Q: What does PBEsol give for WGeSi2O8 (space group P3m1)?
A: The hole effective mass mh* harmonically averaged over directions is 2.136 m0.

Task: estimate the PET-OMAD-S (machine-learned potential) result for polar orthorhombic HfO2 (space group Pca21) ((001) biaxial strain, ε = -3.6%).
Answer: strain energy per atom 45.38 meV per atom and average in-plane stress (tensile positive) -19.38 GPa